| Formula | Space group | Functional | Result |
|---|---|---|---|
| SrNiF5 | C2/c | r2SCAN+U | m_h* along c 0.96 m_e; m_h* along b 8.4 m_e |
| C18H13NO | C2/c | r2SCAN+rVV10 | effective hole mass along a direction tilted 4° from the c axis 20 m_e |
| K2Al2O3F2 | C2/m | r2SCAN meta-GGA | hole eff. mass (a direction) 1.2 m_e; m_h* along b 4.6 m_e |
| CsBF4 | Pnma | r2SCAN meta-GGA | m_h* along b 22 m_e; m_h* along c 34 m_e; hole eff. mass (a direction) 42 m_e |
| MnAl2WO8 | Cmmm | r2SCAN+U | hole eff. mass (a direction) 1.4 m_e; m_h* along b 2.0 m_e; m_h* along c 2.7 m_e |
| CsRhF5 | Imma | r2SCAN meta-GGA | hole eff. mass (a direction) 2.7 m_e; m_h* along b 5.6 m_e |
| tristrontium silicate | I4/mcm | r2SCAN meta-GGA | in-plane (ab) hole effective mass 1.3 m_e; m_h* along c 15 m_e |
| C3H7MgNO7 | P212121 | r2SCAN+rVV10 | hole eff. mass (a direction) 2.0 m_e; m_h* along b 46 m_e |